DFT results

| compound | symmetry | system | method | remark | result |
|---|---|---|---|---|---|
| InAl2N3 | #8 | -2.4% (010) biaxial strain | MACE-MPA-0 (machine-learned potential) | - | energy relative to the unstrained cell 15.11 meV/atom; mean in-plane stress, positive in tension -8.123 GPa |
| Na2TaNbO6 | #146 | +1.5% (0001) biaxial strain | SevenNet-0+D3(BJ) (machine-learned potential) | - | energy relative to the unstrained cell 3.823 meV/atom; mean in-plane stress, positive in tension 3.351 GPa |
| Hf3ZrO8 | #121 | +2.4% (100) biaxial strain | DFT-PBE | - | energy relative to the unstrained cell 11.48 meV/atom; mean in-plane stress, positive in tension 6.438 GPa |
| CdMg2ZnO4 | #38 | -1.2% (001) biaxial strain | PET-OMAD-S (machine-learned potential) | - | energy relative to the unstrained cell 2.178 meV/atom; mean in-plane stress, positive in tension -2.151 GPa |
| Sr2HfTiO6 | #25 | under biaxial strain of +3% in the (010) plane, other dimensions fixed | DFT-PBEsol | - | energy relative to the unstrained cell 22.37 meV/atom; mean in-plane stress, positive in tension 8.715 GPa |
| Sr2TiSnO6 | #87 | +1.5% [001] uniaxial strain | DFT-PBEsol | - | energy relative to the unstrained cell 1.996 meV/atom; uniaxial stress, positive in tension 3.513 GPa |
| Ga6As3PSb2 | P1 | -1.5% biaxial strain in the (001) plane | PET-OMat-S (machine-learned potential) | - | energy relative to the unstrained cell 4.894 meV/atom; mean in-plane stress, positive in tension -2.104 GPa |
| ZrW2TiSi4 | Pm | +1.5% shear strain between [010] and [001] | MACE-MPA-0 (machine-learned potential) | doubtful: it relaxed to a cell whose proportions differ from the given one's by over 8% | energy relative to the unstrained cell 1.056 meV/atom; shear stress 1.503 GPa |